Computed values

1. Sn2WSiO8 [R3m]: PET-MAD-S 1.6 (machine-learned potential) atomic volume 26.3 Å³ per atom